{"formula": "HCl-treated Si(111) (starting termination of one H per top Si, uptake of 0.9 HCl per nm²)", "case": "recoil ejection of Cl from the surface, kick along the outward normal to the Cl atom, which has 1 Cl-Si bond to the surface and lies 0.15 Å below the highest atom, 1.15 nm² cell at 0 K", "xc": "PBEsol on r2SCAN geometries", "remark": "the same calculation in r2SCAN missed its lab check on differences between elements' cohesive energies", "frozen-atom removal energy (to take neutral Cl far away with every atom frozen) [eV]": 4.43}